DFT results

- a-In-Zn-O (In:Zn = 5:1) containing an F_i defect, mean over 4 sites with 3 In around the defect's anion, Fermi level at the conduction band minimum, against ½F2: HSE06 (remark: a learned potential made the glass; not checked against measurements) charged-state formation energy (q = -1) -2.90 eV
- reaction Rh(cod)(Cp)* → Rh(cyclo[CCHCHCHCH])(cod)* + H* on Rh(111), cod: 1,5-cyclooctadiene: RPBE//rev-vdW-DF2 (remark: the reactant is unbound in this method, so this means little) activation energy from the adsorbed reactant 0.65 eV
- adjacent top–bottom Se vacancy pair in free-standing monolayer 1T-ZrSe$_{2}$: rev-vdW-DF2 (remark: a shallow level, mostly set by the cell's size; depends on the cell's size; an unsure charge correction; its spin or shape changed in this method; such values missed their lab check) (2+/+) double donor level above the valence band 0.08 eV, (2+/+) double donor level below the conduction band 0.38 eV, charge-state transition energy E(+2/+1) on the absolute vacuum scale -5.69 eV
- reaction Ir(acac)(CO)* → Ir(acac)* + CO* on Al/Ir-terminated IrAl(110), acac: acetylacetonate: r²SCAN+rVV10//rev-vdW-DF2 (remark: the same calculation in rev-vdW-DF2 missed its lab check; the barrier may be far too high, as the path may not begin at the reactant's lowest pose) activation energy from the adsorbed reactant 0.84 eV
- fluorite-type cobalt disilicide [Fm$\bar{3}$m], V$_\text{Co}$-mediated Re$_\text{Co}$ diffusion, path: the lowest for long-range travel: RPBE (remark: not checked against measurements) lowest eigenvalue of the saddle-point elastic dipole tensor relative to the orientation-averaged ground state (positive for lattice expansion) -0.4 eV, ΔP$_{2}$ (ΔP$_{1}$ ≤ ΔP$_{2}$ ≤ ΔP$_{3}$), principal values of the saddle-point elastic dipole minus the orientation-averaged ground-state dipole, positive = expansive 4.3 eV, largest principal value of the saddle-point elastic dipole tensor relative to the orientationally averaged ground-state dipole tensor (positive for lattice expansion) 10.3 eV
- isolated neutral Ga–Ru atom pair, lowest-lying state found, measured from the free-atom dissociation limit: scalar-relativistic PBE0 (remark: not checked against measurements) V(r = 2.2 Å) -1.957 eV
- H diffusion into the Si-terminated TaSi$_{2}$(10$\bar{1}$2) surface, H coverage 1.0 atoms/nm², from the most stable surface site to the most stable subsurface site up to 2.15 Å deep: r²SCAN+rVV10 on rescaled rev-vdW-DF2 geometries (remark: not checked against measurements) overall energy barrier without zero-point correction 1.09 eV
- LuAuGe [P6$_{3}$mc], at the r2SCAN equilibrium geometry: LAK + Boltzmann transport with a constant mean free path (remark: not checked against measurements) relative resistivity change in a transverse magnetic field (orbital effect, averaged over three axes, B times mean free path of 100 T nm) 2.8 %, relative resistivity change in a transverse magnetic field (orbital effect, averaged over three axes, B times mean free path of 1000 T nm) 120 %, orbital Δρ$_{∥}$/ρ$_{0}$ averaged over three axes at Bℓ = 100 T·nm 0.59 %, orbital Δρ$_{∥}$/ρ$_{0}$ averaged over three axes at Bℓ = 1000 T·nm 13 %
- PbTe [Fm-3m], (110) surface, 16.2 Å slab, relaxed in the 1×1 cell, cut between atomic planes 2.31 Å apart, with Pb and Te outermost on both sides, on one of the slab's two faces, for the Pb atom 0.24 Å below the outermost atom: r2SCAN outward relaxation relative to the bulk-terminated position -0.19 angstrom, in-plane displacement from the bulk position 0.22 angstrom, QTAIM atomic charge 0.70 e, d$_{min}$(Pb-Te) 3.069 angstrom
- dissociative attachment process e + C$_{2}$F$_{5}$COF → F + CF$_{2}$CF$_{2}$CFO⁻ in the gas phase, parent molecule: pentafluoropropionyl fluoride: B2GP-PLYP-D3(BJ)//ωB97X-D3(BJ) (remark: not checked against measurements) thermodynamic energy threshold E$_{thr}$ at 0 K 3.04 eV
- gaseous Co(dmap)2, dmap: 1-dimethylamino-2-propoxo: ωB97M-V//PBE0-D3(BJ) energy of the quartet relative to the doublet 21.3 kJ/mol
- fluorinated monoclinic ZrO2(-111), with 18.0 F per nm², reaction ZrBr* + F* + HBr(g) → ZrBr2* + HF(g) at a top Zr atom (originally bonded to already come out onto the surface, 6.4 Å from its site, and has 6 F), in a rebuilt form of the surface, 1.33 nm² cell: HSE06-D3(BJ)//r²SCAN+rVV10 (remark: not checked against measurements; a state may be metastable; the surface has many rebuilt forms, and lower ones may exist; the surface is metastable, as it has a lower form) reaction energy of the ligand's uptake 0.11 eV
- Sn at the coincidence-lattice interface between Cu(111) and Si-terminated 3C-SiC(111), one solute atom per 0.72 nm², with SiC strained -1.4% and -1.4% to fit a 13:9 surface-cell match at 13.9° rotation: RPBE (remark: the same calculation in r2SCAN missed its lab check; an idealized interface, with no sites tried inside the SiC; the conductor would break within itself first) Rice-Wang change in work of separation per solute atom, solute on the Cu fracture surface (negative if embrittling) -0.87 eV
- a-InGaZnO$_{4}$ (cooling rate 270 K/ps), In atom (bonded to 6 O at 2.08 to 2.36 Å), undefected host, quenched structure no. 7: LAK on r²SCAN geometries (remark: such values missed their lab check, which had only other elements; a learned potential made the glass; the sign means little, as η is near 1) ¹¹⁵In quadrupolar coupling constant C_Q 182 MHz
- amorphous Al$_{3}$Zr (a-Al$_{3}$Zr), melt-quench model: PBEsol (remark: a learned potential made the glass) Fermi-level density of states 0.47 states/(eV atom), energy above the I4/mmm crystal 0.249 eV/atom
- aqueous etch step in which H$_{3}$PO$_{4}$ breaks the Si-N bond of Si(OH)$_{2}$-NH in silicon nitride modeled as the ring cluster Si(OH)$_{2}$NH(SiH$_{2}$NH), 3 extra explicit H2O, [etchant] = 1 M, associative pathway: LC-ωPBE-D3(BJ)/SMD//B3LYP-D4 (remark: this method missed its lab check; rough, as its top isn't a saddle; ωB97M-V's Si-N barriers are far below those from measured etch rates) overall free-energy barrier ΔG‡ (25 °C, largest climb from the reactants or any earlier minimum) 8.8 kJ/mol, per-bond log10 TST rate (rate in s⁻¹) for 1 M etchant at T = 25 °C 11.2
- near-interface N vacancy in Si$_{3}$N$_{4}$/Si(111), 3-coordinated site (all Si) in amorphous Si$_{3}$N$_{4}$, 2.9 Å away from interface 2: TASK (remark: one site in one model; one charge is only metastable; includes a wider rearrangement of the stack; the same calculation in HSE06 missed its lab check) Fermi energy relative to the Si VBM at which charge states +1 and -1 are equally stable -0.24 eV, Fermi energy relative to the Si VBM at which charge states 0 and -1 are equally stable -1.45 eV
- the aqueous cleavage of the Si-O bond of Si(OH)-O at a corner of the prism Si6O9, on the edge between its two triangles, whose other corners bear H (a cluster model of SiO2) by HF2⁻, 3 further explicit waters, etchant at 1 mol/L, associative path: PBE0-D3(BJ)/SMD//B3LYP-D4 (remark: this method missed its lab check; in ωB97M-V/SMD it lies below a neighboring minimum, so is no barrier from that side) relative Gibbs energy of TS3 (Si-O scission and H transfer, 25 °C, separated reactants = 0) 50.4 kJ/mol
- ferroelectric orthorhombic zirconia, Ar$_\text{i}$ center: G₀W₀@r²SCAN + r²SCAN relaxation energies (remark: the carriers may be the host's own; a lower state may be missing; the host's gap may be too narrow; the carriers probably lie mostly on the host's atoms; the guest may have taken a host atom's site; not converged with the cell's size; not checked against measurements) (2+/0) transition level above the valence band 1.69 eV
- β-gallium oxide [C2/m], Fe$_\text{Ga}$–H$_\text{i}$, charge +1, spin 5/2, on the Ga site with 6 O at a mean 2.00 Å, about Cs symmetry, nucleus: Ga with 4 O at 1.83 to 1.85 Å, 3.31 Å from the atom with the most spin, mean of 2 alike: PBEsol on HSE06 geometries C$_{Q}$(⁶⁹Ga) 14.8 MHz, spin density integrated over the atom's Voronoi cell 0.010 electrons
- aqueous oxidation of the Si-H bond of Si(OSiH3)(SiH3)2-H (a cluster model of silicon's native oxide) by H2O2, explicit solvation by 3 extra waters, 1 molar etchant, oxidation in more than one elementary step: ωB97M-V/SMD//B3LYP-D4 (remark: this method missed its lab check; in ωB97M-V/SMD it lies below a neighboring minimum, so is no barrier from that side) first transition-state Gibbs energy referenced to infinitely separated reactants (silicon–oxygen bond formation and 2 hydrogen transfers, 25 °C) 73.9 kJ/mol
- CH$_{2}$C(CH$_{2}$)CH$_{2}$O* decomposition to tmm* and O* over Ru(0001), tmm: trimethylenemethane: rev-vdW-DF2 (remark: this method missed its lab check) activation energy from the adsorbed reactant 0.69 eV
- scandium trialuminide [Pm$\bar{3}$m], freestanding NW (wire axis ∥ [111], D = 0.46 nm), 7 atoms per unit cell, composition Al$_{5}$Sc$_{2}$: r2SCAN (remark: partly reconstructed from the ideal cut; magnetic here, unlike the bulk, perhaps spuriously) mean change in bond length after relaxation, relative to the as-cut structure 2.6 %, maximum transverse internuclear separation d$_{max}$ in the wire 4.0 angstrom
- elementary step CH$_{3}$CHCH$_{2}$* + * → CH$_{3}$CHCH* + H* on NbSi$_{2}$(10$\bar{1}$2) with Si termination: rev-vdW-DF2 (remark: this method missed its lab check) activation energy from the adsorbed reactant 0.81 eV, apparent activation energy relative to the gas-phase reactant -0.27 eV